Computed values

| formula | space group | theory | result |
|---|---|---|---|
| ThLi$_{2}$GeSe$_{4}$ | No. 10 | DFT (r2SCAN) | m$_{e}$* (DOS) 1.1 mₑ; N$_{c}$ at 300 K 3e+19 cm^-3; energy of the next conduction band above the lowest one 0.31 eV; hole mass 0.39 mₑ; hole density-of-states effective mass 0.51 mₑ; valence band effective density of states N$_{v}$ at 300 K 9.2e+18 cm^-3 |
| WFeMn$_{2}$O$_{6}$ | No. 1 | r2SCAN+U | m$_{e}$* (DOS) 5.0 mₑ; N$_{c}$ at 300 K 2.8e+20 cm^-3; energy difference from the first conduction band to the next with the same spin 0.08 eV; hole mass 34 mₑ; hole density-of-states effective mass 19 mₑ; valence band effective density of states N$_{v}$ at 300 K 2.1e+21 cm^-3 |
| C$_{12}$H$_{10}$O$_{4}$ | No. 2 | r2SCAN+rVV10 | m$_{e}$* (DOS) 4.2 mₑ; N$_{c}$ at 300 K 2.1e+20 cm^-3; energy of the next conduction band above the lowest one 0.48 eV; hole mass 4.5 mₑ; hole density-of-states effective mass 7.6 mₑ; valence band effective density of states N$_{v}$ at 300 K 5.2e+20 cm^-3 |
| Ca2MnCr2O8·2H2O | P-1 | r2SCAN+U | m$_{e}$* (DOS) 13 mₑ; N$_{c}$ at 300 K 1.2e+21 cm^-3; energy difference from the first conduction band to the next with the same spin 0.02 eV; hole mass 13 mₑ; hole density-of-states effective mass 15 mₑ; valence band effective density of states N$_{v}$ at 300 K 1.5e+21 cm^-3 |
| Ag3Fe(AsO4)2 | C2/m | r2SCAN+U | m$_{e}$* (DOS) 0.37 mₑ; N$_{c}$ at 300 K 5.6e+18 cm^-3; energy difference from the first conduction band to the next with the same spin 0.34 eV; hole mass 5.1 mₑ; hole density-of-states effective mass 7.6 mₑ; valence band effective density of states N$_{v}$ at 300 K 5.3e+20 cm^-3 |
| La$_{2}$Te$_{2}$S | No. 36 | r2SCAN+rVV10 | m$_{e}$* (DOS) 0.67 mₑ; N$_{c}$ at 300 K 1.4e+19 cm^-3; energy of the next conduction band above the lowest one 0.59 eV; hole mass 2.0 mₑ; hole density-of-states effective mass 3.3 mₑ; valence band effective density of states N$_{v}$ at 300 K 1.5e+20 cm^-3 |
| C$_{9}$H$_{7}$FO | No. 2 | r2SCAN+rVV10 | m$_{e}$* (DOS) 5.3 mₑ; N$_{c}$ at 300 K 3.1e+20 cm^-3; energy of the next conduction band above the lowest one 0.14 eV; hole density-of-states effective mass 17 mₑ; valence band effective density of states N$_{v}$ at 300 K 1.8e+21 cm^-3; ΔE(VB1–VB2) 0.11 eV |
| NbAtCl$_{3}$ | No. 71 | r2SCAN+rVV10 | m$_{e}$* (DOS) 4.3 mₑ; N$_{c}$ at 300 K 2.2e+20 cm^-3; energy of the next conduction band above the lowest one 0.15 eV; hole mass 7.5 mₑ; hole density-of-states effective mass 13 mₑ; valence band effective density of states N$_{v}$ at 300 K 1.2e+21 cm^-3 |
| PrLa$_{3}$K$_{4}$S$_{8}$ | No. 166 | r2SCAN+rVV10 | m$_{e}$* (DOS) 0.99 mₑ; N$_{c}$ at 300 K 2.5e+19 cm^-3; energy of the next conduction band above the lowest one 0.02 eV; hole mass 1.5 mₑ; hole density-of-states effective mass 2.5 mₑ; valence band effective density of states N$_{v}$ at 300 K 1e+20 cm^-3 |
| Sr$_{4}$AsSe$_{2}$Cl | No. 139 | r2SCAN+rVV10 | m$_{e}$* (DOS) 0.78 mₑ; N$_{c}$ at 300 K 1.7e+19 cm^-3; energy of the next conduction band above the lowest one 0.00 eV; hole mass 0.63 mₑ; hole density-of-states effective mass 1.0 mₑ; valence band effective density of states N$_{v}$ at 300 K 2.6e+19 cm^-3 |
| BaIrH5 | Pna21 | DFT (r2SCAN) | m$_{e}$* (DOS) 2.4 mₑ; N$_{c}$ at 300 K 9.1e+19 cm^-3; energy of the next conduction band above the lowest one 0.01 eV; hole mass 5.3 mₑ; hole density-of-states effective mass 6.6 mₑ; valence band effective density of states N$_{v}$ at 300 K 4.2e+20 cm^-3 |
| MgAs$_{2}$O$_{6}$ | No. 193 | DFT (r2SCAN) | m$_{e}$* (DOS) 0.39 mₑ; N$_{c}$ at 300 K 6.2e+18 cm^-3; energy of the next conduction band above the lowest one 1.15 eV; hole mass 2.6 mₑ; hole density-of-states effective mass 15 mₑ; valence band effective density of states N$_{v}$ at 300 K 1.4e+21 cm^-3 |
| C$_{3}$H$_{6}$LiO$_{7}$P | No. 2 | r2SCAN+rVV10 | m$_{e}$* (DOS) 4.3 mₑ; N$_{c}$ at 300 K 2.3e+20 cm^-3; energy of the next conduction band above the lowest one 0.35 eV; hole mass 22 mₑ; hole density-of-states effective mass 17 mₑ; valence band effective density of states N$_{v}$ at 300 K 1.8e+21 cm^-3 |
| SrZrO3 | P4mm | DFT (r2SCAN) | m$_{e}$* (DOS) 0.81 mₑ; N$_{c}$ at 300 K 1.8e+19 cm^-3; energy of the next conduction band above the lowest one 0.26 eV; hole mass 1.8 mₑ; hole density-of-states effective mass 6.5 mₑ; valence band effective density of states N$_{v}$ at 300 K 4.1e+20 cm^-3 |
| Cu$_{2}$CoMn$_{3}$P$_{6}$O$_{24}$ | No. 1 | r2SCAN+U | m$_{e}$* (DOS) 3.5 mₑ; N$_{c}$ at 300 K 1.7e+20 cm^-3; energy difference from the first conduction band to the next with the same spin 0.10 eV; ΔE from CBM to opposite-spin CBM 0.55 eV; hole mass 4.3 mₑ; hole density-of-states effective mass 3.7 mₑ |
| SrY2H8 | Immm | DFT (r2SCAN) | m$_{e}$* (DOS) 2.0 mₑ; N$_{c}$ at 300 K 7.1e+19 cm^-3; energy of the next conduction band above the lowest one 1.55 eV; hole mass 0.26 mₑ; hole density-of-states effective mass 0.46 mₑ; valence band effective density of states N$_{v}$ at 300 K 7.7e+18 cm^-3 |